{"compound": "perovskite RbMnF3", "space_group": "#221", "method": "r2SCAN+rVV10", "crystallographic density Dx [g/cm³]": 4.39, "formation energy with respect to competing phases [meV per atom]": -30, "E_coh [eV/atom]": 4.43, "measured": "density = 4.3 g/cm³ (298 K, X-ray density)"}
{"compound": "cubic Ba2SrUO6", "space_group": "#225", "method": "HSE", "computed minimum vertical gap between the valence and conduction bands [eV]": 4.23}
{"compound": "orthorhombic BeSiN2", "system": "temperature: 300", "method": "r²SCAN", "c-axis lattice thermal conductivity at 300 K from the Boltzmann transport equation with r2SCAN [W m⁻¹ K⁻¹]": 147.95}
{"compound": "wurtzite MgTe", "space_group": "P63mc", "system": "temperature: 300", "method": "Boltzmann equation in PET-MAD, on a structure that the potential relaxed and DFT didn't", "average κL at 300 K (MLIP, BTE) [W m⁻¹ K⁻¹]": 14.12, "largest principal value of the lattice thermal conductivity tensor at 300 K (machine learning interatomic potential, phonon BTE) [W m⁻¹ K⁻¹]": 16.61, "lattice contribution to the thermal conductivity at 300 K, minimized over direction (Boltzmann equation, ML interatomic potential) [W m⁻¹ K⁻¹]": 12.88, "κph anisotropy ratio (max/min, 300 K, MLFF + BTE)": 1.29, "orientation-averaged phonon thermal conductivity at 300 K excluding phonon-isotope scattering (BTE with MLIP force constants) [W m⁻¹ K⁻¹]": 14.70, "mean frequency-normalised phonon linewidth at 300 K from MLIP-based Boltzmann transport [%]": 1.12}
{"compound": "hexagonal DyNiIn", "space_group": "#189", "method": "r²SCAN", "remark": "4f moments left out", "total magnetic moment per atom [μ_B/atom]": 0.00}
{"compound": "Ruddlesden–Popper Sr3Ti2O7", "system": "temperature: 600", "method": "Boltzmann equation in PET-MAD, on a structure that the potential relaxed and DFT didn't", "mean frequency-normalised phonon linewidth at 600 K from MLIP-based Boltzmann transport [%]": 10.68}
{"compound": "orthorhombic Mn2Ir(0 2 1) surface", "space_group": "#63", "method": "r²SCAN", "vacuum work function [eV]": 3.74}
{"compound": "orthorhombic K2CuF4", "space_group": "#64", "method": "r2SCAN+U", "remark": "the magnetic order is undecided", "largest atom-resolved magnetic moment [Bohr magnetons]": 0.79, "magnetization [T]": 0.11, "FM stabilisation energy against the most favourable competing order [meV per magnetic atom]": 0.0}